{"compound": "intermetallic Ba3Pt2Zn4", "space_group": "C2/m", "method": "r²SCAN", "reflectance (λ = 450 nm) [%]": 43, "reflectance (λ = 550 nm) [%]": 51, "reflectance (λ = 633 nm) [%]": 57, "reflectance (λ = 650 nm) [%]": 57}
{"compound": "intermetallic Ag2Au3In2", "space_group": "C2/m", "method": "r²SCAN", "reflectance (λ = 450 nm) [%]": 73, "reflectance (λ = 550 nm) [%]": 76, "reflectance (λ = 633 nm) [%]": 79, "reflectance (λ = 650 nm) [%]": 80}
{"compound": "intermetallic RhAu2Zn", "space_group": "P4/mmm", "method": "r²SCAN", "reflectance (λ = 450 nm) [%]": 50, "reflectance (λ = 550 nm) [%]": 50, "reflectance (λ = 633 nm) [%]": 53, "reflectance (λ = 650 nm) [%]": 54}
{"compound": "Ru2Rh", "space_group": "Cm", "method": "r²SCAN", "reflectance (λ = 450 nm) [%]": 73, "reflectance (λ = 550 nm) [%]": 73, "reflectance (λ = 633 nm) [%]": 71, "reflectance (λ = 650 nm) [%]": 71}